DFT results

* Rb2ZnSnTe4 (space group I-42m), -1% uniaxial strain along [001]: SevenNet-l3i5 (machine-learned potential) energy relative to the unstrained cell 0.420 meV/atom, uniaxial stress, positive in tension -0.361 GPa
* Nb2O5 (space group C2/m), +2.25% shear strain between [100] and [010]: PET-OMAD-S (machine-learned potential) energy relative to the unstrained cell 0.905 meV/atom, shear stress 0.718 GPa
* TiCo7 (space group Fm-3m), -2.25% biaxial strain in the (001) plane: MEAM (force field) energy relative to the unstrained cell 4.644 meV/atom, mean in-plane stress, positive in tension -3.285 GPa
* Ti4ZnRh (space group P4/nmm), -0.75% uniaxial strain along [110]: PET-OMAD-S (machine-learned potential) energy relative to the unstrained cell 0.317 meV/atom, uniaxial stress, positive in tension -0.879 GPa
* YAlO2S (space group P4mm), -3.6% biaxial strain in the (001) plane, other dimensions held: DFT-LDA energy relative to the unstrained cell 48.47 meV/atom, mean in-plane stress, positive in tension -16.62 GPa
* PdSiTe (space group Pca21), +3% biaxial strain in the (100) plane: DFT (PBEsol) energy relative to the unstrained cell 21.93 meV/atom, mean in-plane stress, positive in tension 5.498 GPa
* SnGe4S3Te2 (space group R3m), +2.4% biaxial strain in the (0001) plane: PET-OMAD-S (machine-learned potential) energy relative to the unstrained cell 6.053 meV/atom, mean in-plane stress, positive in tension 1.673 GPa
* ordered In0.8Ga0.2Sb (space group I-4), +2.25% shear strain between [001] and [100]: DFT (PBEsol) energy relative to the unstrained cell 1.327 meV/atom, shear stress 0.609 GPa
* w-indium nitride, +2.25% shear strain between [1-100] and [11-20]: PET-OMat-S (machine-learned potential) energy relative to the unstrained cell 1.440 meV/atom, shear stress 1.269 GPa
* Sc2GeO5 (space group C2/c), -1% uniaxial strain along [010]: DFT (PBEsol) energy relative to the unstrained cell 0.702 meV/atom, uniaxial stress, positive in tension -1.783 GPa
* Hf3ZrPd4Ge4 (space group Cm), -1% uniaxial strain along [100]: PET-OMat-S (machine-learned potential) energy relative to the unstrained cell 0.753 meV/atom, uniaxial stress, positive in tension -1.316 GPa
* Sn4SiCGe4 (space group P1), +1% biaxial strain in the (001) plane, other dimensions held: GFN1-xTB (tight binding) energy relative to the unstrained cell 2.551 meV/atom, mean in-plane stress, positive in tension 1.732 GPa
* U2NiZnSn2 (space group P-6m2), +1% biaxial strain in the (0001) plane: SevenNet-l3i5 (machine-learned potential) energy relative to the unstrained cell 2.480 meV/atom, mean in-plane stress, positive in tension 1.957 GPa
* Tl2SnCl6 (thallium hexachlorostannate) (space group Fm-3m), +1.5% biaxial strain in the (001) plane, other dimensions held: PET-OMat-S (machine-learned potential) energy relative to the unstrained cell 1.021 meV/atom, mean in-plane stress, positive in tension 0.352 GPa
* alpha-cristobalite germania, +1.2% shear strain between [100] and [001]: PET-OMAD-S (machine-learned potential) energy relative to the unstrained cell 0.289 meV/atom, shear stress 0.522 GPa
* infinite-layer LaNiO2, +1.6% uniaxial strain along [001]: optPBE-vdW (remark: doubtful) energy relative to the unstrained cell 2.128 meV/atom, uniaxial stress, positive in tension 3.405 GPa
* MoO3 (molybdenum(VI) oxide) (space group Cmcm), +2% uniaxial strain along [100]: rev-vdW-DF2 energy relative to the unstrained cell 6.834 meV/atom, uniaxial stress, positive in tension 8.946 GPa
* TaHf7N4 (space group P3m1), -1.6% biaxial strain in the (0001) plane: PET-OMat-S (machine-learned potential) energy relative to the unstrained cell 9.235 meV/atom, mean in-plane stress, positive in tension -6.206 GPa
* SrSbS4 (space group P-1), +3% biaxial strain in the (001) plane: r2SCAN meta-GGA energy relative to the unstrained cell 3.510 meV/atom, mean in-plane stress, positive in tension 0.534 GPa
* Co2ZrSi2 (space group I4/mmm), -1.5% biaxial strain in the (100) plane: r2SCAN meta-GGA (remark: doubtful) energy relative to the unstrained cell 7.436 meV/atom
* Sc2CI2 (space group P-3m1), -1.5% biaxial strain in the (0001) plane, other dimensions held: vdW-DF3-opt1 energy relative to the unstrained cell 5.683 meV/atom, mean in-plane stress, positive in tension -2.710 GPa
* BaSr2Ti3O9 (space group P-3m1), +1.6% uniaxial strain along [11-20]: r2SCAN meta-GGA energy relative to the unstrained cell 2.723 meV/atom, uniaxial stress, positive in tension 4.673 GPa
* ZrPt7 (space group Fm-3m), +3% uniaxial strain along [111], other dimensions held: EAM (force field) energy relative to the unstrained cell 9.231 meV/atom, uniaxial stress, positive in tension 5.652 GPa
* wurtzite cadmium selenide (space group P63mc), -2.4% uniaxial strain along [1-100]: MACE-MPA-0+D3(BJ) (machine-learned potential) energy relative to the unstrained cell 1.618 meV/atom, uniaxial stress, positive in tension -0.722 GPa
* LiMgIr4Sn4 (space group Pmm2), -0.75% biaxial strain in the (001) plane: PET-MAD-S 1.6 (machine-learned potential) energy relative to the unstrained cell 1.157 meV/atom, mean in-plane stress, positive in tension -1.371 GPa
* MgHg2Zn3Te6 (space group P3m1), -3.6% biaxial strain in the (10-10) plane, other dimensions held: SevenNet-l3i5 (machine-learned potential) energy relative to the unstrained cell 24.41 meV/atom, mean in-plane stress, positive in tension -3.532 GPa
* CdSn5Te6 (space group C2/m), +3% biaxial strain in the (001) plane, other dimensions held: MACE-MPA-0 (machine-learned potential) energy relative to the unstrained cell 14.93 meV/atom, mean in-plane stress, positive in tension 2.379 GPa
* Rb2K2ZnP2 (space group R-3m), +1.2% uniaxial strain along [1-100]: DFT-LDA energy relative to the unstrained cell 0.474 meV/atom, uniaxial stress, positive in tension 0.379 GPa
* Ta5Mn (space group Cmmm), -4.5% biaxial strain in the (001) plane: SevenNet-l3i5 (machine-learned potential) energy relative to the unstrained cell 32.70 meV/atom, mean in-plane stress, positive in tension -5.785 GPa
* Ba3ZrTi2O9 (space group Amm2), -1% biaxial strain in the (001) plane: rigid-ion Morse (force field) (remark: doubtful) energy relative to the unstrained cell 3.020 meV/atom, mean in-plane stress, positive in tension -3.639 GPa
* Ta4Mo3 (space group C2/m), +0.5% biaxial strain in the (001) plane: EAM (force field) energy relative to the unstrained cell 0.836 meV/atom, mean in-plane stress, positive in tension 1.580 GPa
* ZnCN2 (zinc cyanamide) (space group R-3m), -2% uniaxial strain along [1-100]: vdW-DF2 energy relative to the unstrained cell 1.306 meV/atom, uniaxial stress, positive in tension -1.724 GPa